Computed values

We ran r²SCAN ΔSCF on a defect pair of a Cu interstitial defect and Si-site Ge in alpha-quartz SiO$_{2}$ (space group P3$_{2}$21, #154) (charge +1, atom: Cu with 2 O at 1.92 Å, part of the defect) (remark: such values missed their lab check, which had only other elements) and found that its Cu 2p XPS chemical shift vs. interstitial Cu (q = +1) is -0.12 eV, its initial-state component of the Cu 2p XPS chemical shift, referenced to the copper interstitial in the +1 charge state is -0.09 eV and its final-state relaxation contribution to the Cu 2p BE shift (reference: Cu interstitial at charge +1) is -0.03 eV.